Calculated properties

When rhombohedral ordered K2.5Li0.5As (R-3m) is calculated with r2SCAN, the compression modulus is 16 GPa.

When orthorhombic SrPdP (Amm2) is calculated with MACE-MPA-0 (machine-learned potential), the compression modulus is 76 GPa.

When tetragonal LaAu4 (I4/mmm) is calculated with HSE06, the compression modulus is 100 GPa.

When Sn2Ge3SeTe4 (R3m) is calculated with PBEsol, the compression modulus is 43 GPa.

When Zr2NbSb (P4/mmm) is calculated with PBEsol, the compression modulus is 130 GPa.

When monoclinic Co2Pt2Ni7 (C2/m) is calculated with PBEsol, the compression modulus is 240 GPa.

We ran SevenNet-l3i5+D3(BJ) (machine-learned potential) on Ca2ZnO3 (Cmc21) and found that its compression modulus is 93 GPa.

We ran PET-OMat-S (machine-learned potential) on Ag2In2SSe3 (C2) and found that its compression modulus is 45 GPa.

When tetragonal CaMg4Au2 (P42/mnm) is calculated with PET-MAD-S 1.6 (machine-learned potential), the compression modulus is 58 GPa.

When tetragonal V5Cr3 (P4/mmm) is calculated with SevenNet-l3i5 (machine-learned potential), the compression modulus is 232 GPa.

We ran r2SCAN on K2RbAg3O6 (P2/m) and found that its compression modulus is 53 GPa.

When tetragonal ordered CaY2Al0.5Ga0.5O (I4/mmm) is calculated with HISS, the compression modulus is 81 GPa.